First-principles data

We ran PBEsol ΔSCF on r2SCAN+rVV10 geometries on an O atom (bonded to C and Ti, and to Cu of the surface; one of 2 alike) of intact adsorbed Ti(OMe)4 on adsorbate-free Cu (111) facet (adsorbed at a surface density of 1.14 × 10¹⁴ per cm²) (remark: its lab check passed, but had no case like this) and found that its O 1s core-level binding energy (CLBE, Fermi-level reference, aligned to one measured peak) is 531.69 eV.
We ran r2SCAN ΔSCF on r2SCAN+rVV10 geometries on a surface O atom (bonded to 2 Ga, and to Zn of the adsorbate; 2.0 Å below the adsorbate-free surface's top heavy atom) beside the adsorbed product of the step O-ZnEt* + H2O → O-Zn(OH)* + C2H6 (earlier: ZnEt2 binds at O-H and loses Et as C2H6) on hydroxylated (010) surface of β-Ga2O3 with OH densities of 5.8 nm⁻² (terminal) and 5.8 nm⁻² (bridging) (adsorbed at a surface density of 0.73 × 10¹⁴ per cm²) (remark: its lab check passed, but had no case like this; the product may have lower forms) and found that its O 1s core-level binding energy (CLBE, from the surface's pre-adsorption vacuum level, aligned to one measured peak) is 535.27 eV, its O 1s binding energy shift relative to the substrate peak is -0.47 eV, its O 1s core-level shift excluding final-state screening, relative to the same line of the substrate is -0.73 eV and its final-state component of the O 1s CLS (referenced to the substrate line) is 0.26 eV.
We ran r2SCAN ΔSCF on r2SCAN+rVV10 geometries on an O atom (in a molecule with no bond to the surface; bonded to H and O; donating an H bond to O; one of 2 alike) of intact adsorbed H2O2 on α-cristobalite SiO2(101) with 2.4 OSiMe3 and 2.4 OH per nm² (coverage 0.61 per nm²) (remark: its lab check passed, but had no case like this; one of several forms of this termination; at best metastable, as a reacted form is lower; less sure, as electrons probably drifted into a level that the hole pulls down) and found that its O 1s core-level binding energy (CLBE, from the surface's pre-adsorption vacuum level, aligned to one measured peak) is 538.42 eV, its O 1s binding energy shift relative to the substrate peak is 1.15 eV and its final-state component of the O 1s CLS (referenced to the substrate line) is 0.23 eV.
We ran r2SCAN ΔSCF on r2SCAN+rVV10 geometries on a surface O atom (bonded to 2 Hf, and to Hf of the adsorbate; accepting an H bond from O; 0.2 Å below the adsorbate-free surface's top heavy atom) beside intact adsorbed HfCp(NMe2)3 on OH-terminated m-HfO2(001) (7.6 bridging OH nm⁻²) (adsorbed at a surface density of 0.95 × 10¹⁴ per cm²) (remark: its lab check passed, but had no case like this; partly dissociated, with a bond stretched by over 18%; at best metastable, as a reacted form is lower) and found that its O 1s core-level binding energy (CLBE, from the surface's pre-adsorption vacuum level, aligned to one measured peak) is 535.21 eV, its O 1s binding energy shift relative to the substrate peak is -0.09 eV, its O 1s core-level shift excluding final-state screening, relative to the same line of the substrate is -0.07 eV and its final-state component of the O 1s CLS (referenced to the substrate line) is -0.02 eV.
We ran r2SCAN ΔSCF on r2SCAN+rVV10 geometries on a surface O atom (bonded to H and Al, and to Si of the adsorbate; accepting an H bond from O, donating an H bond to Cl; 0.2 Å above the adsorbate-free surface's top heavy atom) beside reacted SiMe3Cl (split into C3H9Si (on O) and Cl (on Al)) on hydroxylated α-Al2O3(1-102), with 4.1 terminal OH and 4.1 bridging OH per nm² (coverage 0.82 per nm²) (remark: its lab check passed, but had no case like this; other products may be lower) and found that its O 1s core-level binding energy (CLBE, from the surface's pre-adsorption vacuum level, aligned to one measured peak) is 537.90 eV, its O 1s binding energy shift relative to the substrate peak is 2.08 eV, its O 1s core-level shift excluding final-state screening, relative to the same line of the substrate is 1.71 eV and its final-state component of the O 1s CLS (referenced to the substrate line) is 0.37 eV.
When an O atom (in C4H10AlO; bonded to C and Al) of the adsorbed product of the step Ge-H* + AlMe2(OiPr) → Ge-AlMe(OiPr)* + CH4 on H/Ge(100)-(2×1) (1 ML, one H per dimer atom) (adsorbed at a surface density of 0.78 × 10¹⁴ per cm²) is calculated with r2SCAN ΔSCF on r2SCAN+rVV10 geometries (remark: its lab check passed, but had no case like this; the product may have lower forms), the O 1s core-level binding energy (CLBE, from the surface's pre-adsorption vacuum level, aligned to one measured peak) is 535.79 eV.
We ran r2SCAN ΔSCF on r2SCAN+rVV10 geometries on a surface O atom (bonded to Ga and In, and to Hf of the adsorbate; 0.4 Å below the adsorbate-free surface's top heavy atom) beside the adsorbed product of the step O-H* + O-Hf(NEtMe)3* → (O)2Hf(NEtMe)2* + HNEtMe (earlier: Hf(NEtMe)4 binds at O-H and loses NEtMe as HNEtMe) on amorphous InGaZnO4 with 6.9 OH per nm² (coverage 0.86 per nm²) (remark: its lab check passed, but had no case like this; one small patch, and a learned potential made the glass; the surface is metastable, as it has a lower form; the product may have lower forms) and found that its O 1s core-level binding energy (CLBE, from the surface's pre-adsorption vacuum level, aligned to one measured peak) is 535.17 eV, its O 1s binding energy shift relative to the substrate peak is 0.63 eV, its O 1s core-level shift excluding final-state screening, relative to the same line of the substrate is 0.37 eV and its final-state component of the O 1s CLS (referenced to the substrate line) is 0.26 eV.
We ran PBEsol ΔSCF on r2SCAN+rVV10 geometries on a surface O atom (bonded to 3 Cu, and to Al of the adsorbate; 0.4 Å below the adsorbate-free surface's top heavy atom) beside reacted AlMe2(OiPr) (split into C4H10AlO (on Cu and O) and CH3 (on O)) on clean Cu2O(111) surface (adsorbed at a surface density of 0.81 × 10¹⁴ per cm²) (remark: its lab check passed, but had no case like this; another termination may be more stable; the surface is metastable, as it has a lower form; includes a rearrangement of the slab; other products may be lower) and found that its O 1s core-level binding energy (CLBE, from the surface's pre-adsorption vacuum level, aligned to one measured peak) is 536.06 eV and its O 1s binding energy shift relative to the substrate peak is 0.05 eV.
We ran r2SCAN ΔSCF on r2SCAN+rVV10 geometries on a surface O atom (bonded to H and Zr, and to C of the adsorbate; 0.4 Å above the adsorbate-free surface's top heavy atom) beside intact adsorbed benzaldehyde on hydroxylated monoclinic ZrO2(-111), with 4.5 bridging OH per nm² (coverage 0.75 per nm²) (remark: its lab check passed, but had no case like this; a bond of the surface opens) and found that its O 1s core-level binding energy (CLBE, from the surface's pre-adsorption vacuum level, aligned to one measured peak) is 537.71 eV, its O 1s binding energy shift relative to the substrate peak is 3.05 eV, its O 1s core-level shift excluding final-state screening, relative to the same line of the substrate is 1.90 eV and its final-state component of the O 1s CLS (referenced to the substrate line) is 1.15 eV.
When an O atom (in C5O5W; bonded to C, and to Ru of the surface; one of 2 alike) of the adsorbed product of the step W(CO)6 → W(CO)5* + CO* on adsorbate-free Ru (0001) facet (adsorbed at a surface density of 0.99 × 10¹⁴ per cm²) is calculated with PBEsol ΔSCF on r2SCAN+rVV10 geometries (remark: its lab check passed, but had no case like this; the product may have lower forms), the O 1s core-level binding energy (CLBE, Fermi-level reference, aligned to one measured peak) is 531.23 eV.
When an O atom (in C11H10Co2O5; bonded to C, and to Mo of the surface; one of 2 alike) of the adsorbed product of the step CCTBA → CO* + C11H10Co2O5* (CCTBA dissociates at its Co-C bond) on adsorbate-free Mo (110) facet (adsorbed at a surface density of 0.89 × 10¹⁴ per cm²) is calculated with PBEsol ΔSCF on r2SCAN+rVV10 geometries (remark: its lab check passed, but had no case like this; the product may have lower forms), the O 1s core-level binding energy (CLBE, Fermi-level reference, aligned to one measured peak) is 531.05 eV.
When an O atom (in O3Ru; bonded to Ru) of the adsorbed product of the step RuO4 → RuO3* + O* on adsorbate-free Ir (111) facet (adsorbed at a surface density of 0.98 × 10¹⁴ per cm²) is calculated with PBEsol ΔSCF on r2SCAN+rVV10 geometries (remark: its lab check passed, but had no case like this; the product may have lower forms), the O 1s core-level binding energy (CLBE, Fermi-level reference, aligned to one measured peak) is 529.56 eV.
When an O atom (bonded to C; O-C 1.14 Å) of intact adsorbed Mo(CO)6 on clean (0001) surface of hexagonal La2O3 (adsorbed at a surface density of 0.83 × 10¹⁴ per cm²) is calculated with r2SCAN ΔSCF on r2SCAN+rVV10 geometries (remark: its lab check passed, but had no case like this; a bond of the surface opens; a little less sure, as it converged slowly), the O 1s core-level binding energy (CLBE, from the surface's pre-adsorption vacuum level, aligned to one measured peak) is 538.08 eV.
When an O atom (bonded to H and C, and to Pt of the surface) of intact adsorbed iPrOH on adsorbate-free Pt (111) facet (adsorbed at a surface density of 0.94 × 10¹⁴ per cm²) is calculated with r2SCAN ΔSCF on r2SCAN+rVV10 geometries, the O 1s core-level binding energy (CLBE, Fermi-level reference, aligned to one measured peak) is 532.11 eV.
When an O atom (bonded to 3 Zr at 2.07 to 2.23 Å; 0.6 Å from the defect's centre; 4.5 Å into the amorphous ZrO2 from the electrode's outer plane) at an O vacancy (3.9 Å into the amorphous ZrO2 from the electrode's outer plane) in a stack of amorphous ZrO2 sandwiched between TiN(001) electrodes with 5.2 additional O atoms/nm² is calculated with PBEsol ΔSCF on r2SCAN geometries (remark: atoms' shifts narrowly missed their lab check; one small model of the interface; includes a wider rearrangement of the stack; atoms move off their sites; the defect has rebonded away from its first site; the oxide's binding energies are probably too high), the O 1s XPS peak position in binding energy (E_F = 0, calibrated to one measured peak) is 530.43 eV.
When a surface O atom (bonded to Ti; accepting an H bond from N, accepting an H bond from O; 0.2 Å below the adsorbate-free surface's top heavy atom) beside reacted NEt3 (turned into C6H16N (with H from the slab, with no bond to the surface)) on hydroxylated anatase TiO2(001) surface (4.7 terminal OH/nm²) (adsorbed at a surface density of 0.78 × 10¹⁴ per cm²) is calculated with PBEsol ΔSCF on r2SCAN+rVV10 geometries (remark: the real surface's full reconstruction is left out; other products may be lower), the O 1s core-level binding energy (CLBE, from the surface's pre-adsorption vacuum level, aligned to one measured peak) is 535.36 eV and the O 1s binding energy shift relative to the substrate peak is -0.33 eV.
When an O atom (bonded to 2 Al at 1.72 to 1.88 Å and 1 Y at 2.17 Å; bonded to the added Y; 3.4 Å into the amorphous Al2O3 from the electrode's outer plane) at Y on Al's site (2.4 Å into the amorphous Al2O3 from the electrode's outer plane) in a stack of Mo(110)/a-Al2O3/Mo(110) stack with 6.2 extra O atoms per nm² is calculated with LAK ΔSCF on r2SCAN geometries (remark: atoms' shifts narrowly missed their lab check; one small model of the interface; the stack has a lower, rebuilt form; the oxide's binding energies are probably too high), the O 1s XPS peak position in binding energy (E_F = 0, calibrated to one measured peak) is 530.92 eV.
We ran PBEsol ΔSCF on r2SCAN+rVV10 geometries on a surface O atom (bonded to H and Zn, and to Hf of the adsorbate; donating an H bond to O; 0.5 Å above the adsorbate-free surface's top heavy atom; one of 2 alike) beside intact adsorbed Hf(NMe2)4 on hydroxyl-covered wurtzite-type ZnO(0001) bearing 5.6 bridge-bonded OH groups per square nanometer (adsorbed at a surface density of 0.92 × 10¹⁴ per cm²) (remark: its lab check passed, but had no case like this; the slab has an unscreened polarization field; the slab's own field lowers the top's lines by roughly 0.2 eV against the substrate's; a bond of the surface opens) and found that its O 1s core-level binding energy (CLBE, from the surface's pre-adsorption vacuum level, aligned to one measured peak) is 534.06 eV and its O 1s binding energy shift relative to the substrate peak is 0.54 eV.
When an O atom (bonded to 4 Hf at 2.14 to 2.25 Å; 3.6 Å from the defect's centre; 4.2 Å into the monoclinic HfO2(010) from the electrode's outer plane) at F on O's site (2.4 Å into the monoclinic HfO2(010) from the electrode's outer plane) in a stack of monoclinic HfO2(010) between Pt(111) electrodes is calculated with PBEsol ΔSCF on r2SCAN geometries (remark: atoms' shifts narrowly missed their lab check; one small model of the interface; the oxide's binding energies are probably too high), the O 1s XPS peak position in binding energy (E_F = 0, calibrated to one measured peak) is 530.54 eV.
When an O atom (in CO; bonded to C; O-C 1.18 Å) of reacted Cr(CO)6 (split into C4CrO4 (on Rh) and 2 × CO (on Rh)) on bare Rh(111) (coverage 1.01 per nm²) is calculated with PBEsol ΔSCF on r2SCAN+rVV10 geometries (remark: its lab check passed, but had no case like this; other products may be lower), the O 1s core-level binding energy (CLBE, Fermi-level reference, aligned to one measured peak) is 530.46 eV.
When an O atom (bonded to 4 Hf at 2.04 to 2.56 Å; 3.2 Å from the defect's centre; 4.5 Å into the amorphous HfO2 from the electrode's outer plane) at F on O's site (1.8 Å into the amorphous HfO2 from the electrode's outer plane) in a stack of amorphous HfO2 layer between (001)-oriented Ti3AlC electrodes is calculated with LAK ΔSCF on r2SCAN geometries (remark: atoms' shifts narrowly missed their lab check; one small model of the interface; the stack's own moments are left out; the oxide's binding energies are probably too high), the O 1s XPS peak position in binding energy (E_F = 0, calibrated to one measured peak) is 531.16 eV.
When an O atom (in CH3O; bonded to C, and to 3 W of the surface) of the adsorbed product of the step MeOH → OMe* + H* (MeOH dissociates at a bond to H) on p(2×1)-O/W(110) (0.5 ML, threefold hollow) (adsorbed at a surface density of 0.88 × 10¹⁴ per cm²) is calculated with r2SCAN ΔSCF on r2SCAN+rVV10 geometries (remark: its lab check passed, but had no case like this; the product may have lower forms), the O 1s core-level binding energy (CLBE, Fermi-level reference, aligned to one measured peak) is 532.28 eV.
We ran r2SCAN ΔSCF on r2SCAN+rVV10 geometries on a surface O atom (bonded to H and Ta, and to Hf of the adsorbate; level with the adsorbate-free surface's top heavy atom) beside the adsorbed product of the step O-H* + O-Hf(NMe2)3* → (O)2Hf(NMe2)2* + HNMe2 (earlier: Hf(NMe2)4 binds at O-H and loses NMe2 as HNMe2) on amorphous Ta2O5 with 4.7 OH per nm² (coverage 0.79 per nm²) (remark: its lab check passed, but had no case like this; one small patch, and a learned potential made the glass; the surface is metastable, as it has a lower form; the product may have lower forms) and found that its O 1s core-level binding energy (CLBE, from the surface's pre-adsorption vacuum level, aligned to one measured peak) is 537.29 eV, its O 1s binding energy shift relative to the substrate peak is 2.06 eV, its O 1s core-level shift excluding final-state screening, relative to the same line of the substrate is 0.82 eV and its final-state component of the O 1s CLS (referenced to the substrate line) is 1.24 eV.
When an O atom (in C4O4W; bonded to C; one of 3 alike) of the adsorbed product of the step W(CO)5* → W(CO)4* + CO* (earlier: W(CO)6 dissociates at its bond to CO) on bare Co(0001) (coverage 1.19 per nm²) is calculated with PBEsol ΔSCF on r2SCAN+rVV10 geometries (remark: its lab check passed, but had no case like this; the product may have lower forms; a charge-transfer final state, so the main line may lie higher), the O 1s core-level binding energy (CLBE, Fermi-level reference, aligned to one measured peak) is 531.98 eV.